TaTiNb4Si4 (P4/m), +1% biaxial strain in the (001) plane, other dimensions held / TPSS / theoretical band gap: 0.0 eV
ordered Cd0.5Zn0.5Sc (P4/mmm) / HISS+SOC / theoretical band gap: 0.0 eV
L12 MnNi3 (Pm-3m), +1% uniaxial strain along [001] / HSE06 / theoretical band gap: 0.0 eV; vs observed: unstrained MnNi3 (ordered fcc, Pm-3m): band gap 0 eV (metallic, no gap)
α-mercury(II) sulfide / HSE06+D3(BJ) / theoretical band gap: 2.3 eV; vs observed: band gap 2.0 eV (red form)
Ta2HfB6 (P6/mmm) / LDA (VWN) / theoretical band gap: 0.0 eV
Ba2Bi2O5 (P21/c) / HSE06 / theoretical band gap: 3.1 eV
CdSiF6 (R-3) / r2SCAN / theoretical band gap: 6.0 eV
FrCsPtH2 (Cmcm) / PBEsol+SOC / theoretical band gap: 0.9 eV
Sn5Si3C2 (R3m) / HSE06 / theoretical band gap: 0.0 eV
Mn2AuGe (P4/mmm) / HSE06 / theoretical band gap: 0.0 eV
Ba2Sc2O5 (C2/m) / r2SCAN / theoretical band gap: 4.2 eV
NbWTiC3 (Amm2) / HISS / theoretical band gap: 0.0 eV
TaSb2N3 (P4/mmm) / LDA+SOC / theoretical band gap: 0.0 eV
TeAsBr (P63mc) / DD-r2SCANH / theoretical band gap: 1.5 eV
cubic antiperovskite Mg3NP / LDA / theoretical band gap: 1.7 eV
CuPdNi2Ge2 (P4mm) / r2SCAN+rVV10 / theoretical band gap: 0.0 eV
AuGaTe2 (I-42d) / HISS / theoretical band gap: 0.7 eV
GdSnN (P4/nmm) / HSEsol / theoretical band gap: 0.0 eV
Sc3In2Al2N7 (R-3m) / LDA / theoretical band gap: 0.6 eV
bismuth sesquioxide (Bi2O3) (R-3c) / SCAN+rVV10 / theoretical band gap: 2.3 eV; vs observed: Bi2O3 (P21/c): band gap 2.8 eV (approximate)
hafnium(IV) silicate (HfSiO4) (P-421m) / r2SCAN0 / theoretical band gap: 5.9 eV; vs observed: HfSiO4 (amorphous): band gap 6.0 eV
RbAg2F3 (Immm) / PBEsol (remark: doubtful: the gap is so narrow that the bands may be crossed or inverted) / theoretical band gap: 0.1 eV
CsAgCaH4 (I4mm), same cell size and shape as CsKCaH4 / mTASK / theoretical band gap: 1.0 eV
RuNO2F6 (Cmmm), at 6 GPa / rVV10 (remark: doubtful: it relaxed to a cell whose proportions differ from the given one's by over 8%) / theoretical band gap: 1.1 eV